Simulation summary

Crystal  Space group  Case  Method  Remark  Result
Si2N2O  Cmc21  pair made of a N vacancy defect and the H interstitial, charge -1, spin 1/2, about C1 symmetry, nucleus: N with 3 Si at 1.71 to 1.81 Å, 1.81 Å from the atom with the most spin  HSE  this charge is never the stable one  isotropic ¹⁴N hyperfine coupling a 38.2 MHz; axial ¹⁴N hyperfine coupling b (A∥ = a + 2b) 2.25 MHz; quadrupole coupling eQVzz/h of ¹⁴N -2.24 MHz; field-gradient asymmetry η 0.28; net spin on the atom (in its Voronoi cell) 0.060 electrons; net s spin on the atom (in its PAW sphere) 0.012 electrons
beta-Si3N4  -  pair made of C substituting for Si and C substituting for Si, charge +1, spin 1/2, about Cs symmetry, nucleus: N with 1 C at 1.53 Å and 2 Si at 1.76 to 1.77 Å, 2.41 Å from the atom with the most spin, mean of 2 alike  DD-PBE0 on HSE06 geometries  -  isotropic ¹⁴N hyperfine coupling a 10.4 MHz; axial ¹⁴N hyperfine coupling b (A∥ = a + 2b) 2.26 MHz; net spin on the atom (in its Voronoi cell) 0.036 electrons